Calculated properties

When LuCuS2 [Pnma] is calculated with r2SCAN, the magnetization M is 0.00 μ_B/atom.